Calculated properties

Calculations on B on Si's site with added H near the interface of pseudomorphic Si0.75Ge0.25 on Si(001) (in the Si0.75Ge0.25, 7.6 Å away from interface 1) with DFT (r2SCAN) (remark: one site in one model; not checked against measurements) yield an E_bind(H) referenced to H interstitial 8.3 Å deep in Si0.75Ge0.25, E_F at valence-band maximum of Si0.75Ge0.25, positive for binding of 0.85 eV, a binding energy (positive if bound) relative to interstitial H 8.3 Å into the Si0.75Ge0.25, Fermi level at mid-gap of Si0.75Ge0.25 of 0.78 eV and a ΔE_b (positive if bound) with respect to H_i 8.3 Å deep in the Si0.75Ge0.25, E_F = E_CBM(Si0.75Ge0.25) of 0.21 eV.
With DFT (r2SCAN), we obtain for a Ga atom (with a share of the trapped electrons; neighbours O at 1.89, 1.93 and 1.96 Å; nearest metal Ga at 2.44 Å; 1.55 Å from the defect) at an O vacancy (charge 0; the missing O was bonded to 2 Ga and 1 Zn; nearest metals Ga at 1.6 Å, Ga at 1.9 Å, Zn at 2.6 Å, Ga at 3.0 Å and Ga at 3.1 Å) in In-Ga-Zn oxide (amorphous, 1:2:1 metal atomic ratio) (remark: such values missed their lab check; a learned potential made the glass; the sign means little, as η is near 1) a ⁷¹Ga quadrupolar coupling constant C_Q of -20.6 MHz and an EFG tensor asymmetry of 0.90.
With r2SCAN on HSE06 geometries, we obtain for the complex formed by an indium dopant on a gallium site and a vacancy on the gallium sublattice in beta-Ga2O3 (charge -2, spin 1/2, on the Ga site with 4 O at a mean 1.84 Å and the Ga site with 6 O at a mean 2.00 Å, about Cs symmetry, nucleus: O with 2 Ga at 1.97 to 1.98 Å, with the most spin) (remark: in a test radical the isotropic part was over 25% off the all-electron value) an isotropic ¹⁷O HFCC of -101 MHz and an anisotropic part b of the ¹⁷O hyperfine interaction (A∥ = a_iso + 2b) of -130 MHz.
With r2SCAN molecular dynamics, we obtain for the S PKA in MoS2 (2H, PKA with 3 Mo neighbours, 150 atoms, T = 0 K, r2SCAN+rVV10 lattice, direction [-1 0.04 0.96 0.42], 4° from the closest bond vector, passing 0.2 Å from the Mo atom 2.4 Å ahead) (remark: not checked against measurements) a TDE for any surviving defect of 23.7 eV and a displacement threshold T_d for generating any Frenkel pair of 23.7 eV.